Computed values

PET-OMAD-S (machine-learned potential) run on tetragonal MgHf2Sn (P4/mmm) finished: shear modulus (Hill average) = 37.50 GPa, Young's modulus (Hill average) = 98.49 GPa, elastic constant C11 = 104.3 GPa, elastic constant C12 = 83.69 GPa, elastic constant C13 = 71.59 GPa, elastic constant C33 = 129.0 GPa
SevenNet-l3i5 (machine-learned potential) run on La2Rh4CuNiB2 (I4/mmm) finished: shear modulus (Hill average) = 33.19 GPa, Young's modulus (Hill average) = 92.48 GPa, elastic constant C11 = 194.9 GPa, elastic constant C12 = 140.9 GPa, elastic constant C13 = 102.6 GPa, elastic constant C33 = 216.4 GPa
SevenNet-l3i5 (machine-learned potential) run on cubic Cs2AuI (Fm-3m) finished: shear modulus (Hill average) = 3.71 GPa, Young's modulus (Hill average) = 10.03 GPa, elastic constant C11 = 18.57 GPa, elastic constant C12 = 7.42 GPa, elastic constant C44 = 2.82 GPa, Poisson's ratio (Hill average) = 0.350
SevenNet-0 (machine-learned potential) run on Zn4CdS3Se2 (I4mm) finished: shear modulus (Hill average) = 19.48 GPa, Young's modulus (Hill average) = 52.97 GPa, elastic constant C11 = 120.1 GPa, elastic constant C12 = 32.97 GPa, elastic constant C13 = 38.85 GPa, elastic constant C33 = 104.8 GPa
PET-OMat-S (machine-learned potential) run on orthorhombic SrIn4AgPd2 (Immm) finished: shear modulus (Hill average) = 21.82 GPa, Young's modulus (Hill average) = 58.39 GPa, Poisson's ratio (Hill average) = 0.338, longitudinal speed of sound in a polycrystal = 3.393 km/s, transverse speed of sound in a polycrystal = 1.677 km/s, elastic Debye temperature = 196.5 K
HISS run on monoclinic CaCoS2O8 (C2/m) finished: shear modulus (Hill average) = 33.54 GPa, Young's modulus (Hill average) = 85.80 GPa, largest spin moment on one atom = 2.730 μB, Poisson's ratio (Hill average) = 0.279, longitudinal speed of sound in a polycrystal = 5.811 km/s, transverse speed of sound in a polycrystal = 3.217 km/s
MACE-MPA-0 (machine-learned potential) run on monoclinic K3Mg2BiO6 (C2/m) finished: shear modulus (Hill average) = 44.80 GPa, Young's modulus (Hill average) = 111.9 GPa, Poisson's ratio (Hill average) = 0.249, longitudinal speed of sound in a polycrystal = 5.435 km/s, transverse speed of sound in a polycrystal = 3.142 km/s, elastic Debye temperature = 427.2 K
MACE-MPA-0 (machine-learned potential) run on triclinic Ba3Ca5Cd2 (P1) finished: shear modulus (Hill average) = 9.06 GPa, Young's modulus (Hill average) = 22.75 GPa, highest zone-centre vibration of the computed cell = 132.3 cm⁻¹, energy of mixing from Ca4Cd and Ba4Cd in the I4/m structure = 25.92 meV/atom, Poisson's ratio (Hill average) = 0.256, longitudinal speed of sound in a polycrystal = 2.906 km/s
PET-OMAD-S (machine-learned potential) run on cubic MgTiIrTl (F-43m) finished: shear modulus (Hill average) = 12.24 GPa, Young's modulus (Hill average) = 35.71 GPa, elastic constant C11 = 143.5 GPa, elastic constant C12 = 141.4 GPa, elastic constant C44 = 36.07 GPa, Poisson's ratio (Hill average) = 0.458
r2SCAN meta-GGA run on rhombohedral MgSe (R3m) finished: shear modulus (Hill average) = 17.84 GPa, Young's modulus (Hill average) = 47.86 GPa, elastic constant C11 = 76.62 GPa, elastic constant C12 = 41.32 GPa, elastic constant C13 = 34.03 GPa
PET-OMat-S+D3(BJ) (machine-learned potential) run on tetragonal CuTl3P2Te2 (P-4m2) finished: shear modulus (Hill average) = 18.30 GPa, Young's modulus (Hill average) = 48.69 GPa, elastic constant C11 = 75.37 GPa, elastic constant C12 = 27.62 GPa, elastic constant C13 = 40.69 GPa, elastic constant C33 = 61.51 GPa
SevenNet-0 (machine-learned potential) run on orthorhombic ZrHfN2 (Pmma) finished: shear modulus (Hill average) = 107.0 GPa, Young's modulus (Hill average) = 282.2 GPa, Poisson's ratio (Hill average) = 0.319, longitudinal speed of sound in a polycrystal = 6.245 km/s, transverse speed of sound in a polycrystal = 3.221 km/s, elastic Debye temperature = 469.2 K